Calculated properties

Q: What does r2SCAN+rVV10 give for a C atom (in C12H29N3Ta; bonded to N and 3 C) of the adsorbed product of the step O-H* + Ta(NtBu)(NEt2)3 → O-Ta(NtBu)(NEt2)2* + HNEt2 on amorphous Ta$_{2}$O$_{5}$ surface with OH at an areal density of 4.7 nm⁻² (at a coverage of 0.79/nm²) (remark: one small patch, and a learned potential made the glass; the surface is metastable, as it has a lower form; the product may have lower forms)?
A: The bonded C–N distance is 1.44 Å, the d$_{min}$(C–C) is 1.53 Å, the longest C–C bond is 1.54 Å and the vertical position with respect to the top non-H surface atom prior to adsorption is 0.3 Å.

Q: What does r2SCAN+rVV10 give for a C atom (bonded to N and 3 C) of intact adsorbed tBuNH2 on Ir(111), with a quarter layer of O in fcc hollows (2×2) (coverage 0.98 per nm²)?
A: The bonded C–N distance is 1.51 Å, the d$_{min}$(C–C) is 1.52 Å, the longest C–C bond is 1.53 Å and the vertical position with respect to the top non-H surface atom prior to adsorption is 2.3 Å.